## beta-silicon carbide
r2SCAN meta-GGA results
enthalpy of formation: -0.36 eV per atom
measured: formation enthalpy -65.3 kJ/mol (β, cubic, 298 K)

## HgF2 (space group P42/mnm)
DFT-LDA results
remark: doubtful: it relaxed to a cell whose proportions differ from the given one's by over 8%
enthalpy of formation: -1.56 eV per atom
measured: HgF2 (Fm-3m): formation enthalpy -400 kJ/mol (298 K)

## Ta₃Zr₅Si₈ (space group #25)
GGA-PBE results
enthalpy of formation: -0.42 eV per atom

## AgCuAu2Sn2 (space group Cmcm)
GGA-PBEsol results
enthalpy of formation: -0.07 eV per atom

## HfSiN₂O (space group #8)
GGA-PBEsol results
enthalpy of formation: -1.79 eV per atom

## TaW₂MoC₄ (space group #38)
BLYP results
remark: doubtful: it includes the strain energy of another functional's geometry
enthalpy of formation: -0.23 eV per atom

## Ga₂AsSb (space group #156)
PBE+D3 results
enthalpy of formation: -0.23 eV per atom

## AuSbSe₂ (space group #156)
PET-OMAD-S (machine-learned potential) results
enthalpy of formation: 0.12 eV per atom

## zinc telluride
SevenNet-l3i5 (machine-learned potential) results
enthalpy of formation: -0.49 eV per atom
measured: formation enthalpy -120 kJ/mol (zincblende (B3), 298 K)

## bismuth(III) selenide, two-dimensional crystal
DFT-LDA results
enthalpy of formation: -0.27 eV per atom

## BaCaFeH₆ (space group #216)
DFT-LDA results
enthalpy of formation: -0.64 eV per atom

## barium stannate (space group #74)
GGA-PBE results
enthalpy of formation: -2.20 eV per atom

## Ge₂SSe (space group #166)
PW91 results
enthalpy of formation: -0.26 eV per atom

## NaPt3B (space group P6/mmm)
GGA-PBEsol results
enthalpy of formation: -0.40 eV per atom

## KScHf2O6 (space group P4/mmm)
GGA-PBE results
enthalpy of formation: -2.98 eV per atom

## Ba₂WReO₆ (space group #225)
GGA-PBEsol results
enthalpy of formation: -2.35 eV per atom

## Ca4BiI5 (space group I4/mmm)
PET-OMAD-S+D3(BJ) (machine-learned potential) results
enthalpy of formation: -1.63 eV per atom

## PtZnSn₂ (space group #164)
DFT-LDA results
enthalpy of formation: -0.35 eV per atom

## ZrTaSiGe (space group #25)
PW91 results
remark: doubtful: it includes the strain energy of another functional's geometry
enthalpy of formation: -0.31 eV per atom

## WTiS₂Te₂ (space group #156)
rVV10 results
enthalpy of formation: -0.65 eV per atom

## Ta₄WVC₆ (space group #156)
PET-OMAD-S (machine-learned potential) results
enthalpy of formation: -0.50 eV per atom

## Pb₄Bi₂PN (space group #38)
r²SCAN+SOC results
remark: doubtful: it includes the strain energy of another functional's geometry
enthalpy of formation: 0.32 eV per atom

## SbNbS₄ (space group #8)
r²SCAN+D3(BJ) results
enthalpy of formation: -0.63 eV per atom

## lithium gallate (space group #123)
DFT-LDA results
enthalpy of formation: -2.12 eV per atom